Computed values

| compound | symmetry | method | result |
|---|---|---|---|
| trigonal RbCuInF6 | P-31m, #162 | HLE17 | magnetic moment per atom 0.12 μB per atom |
| orthorhombic Hf4CO | Pmm2, #25 | r2SCAN | mean atomic volume 15.8 Å³/atom |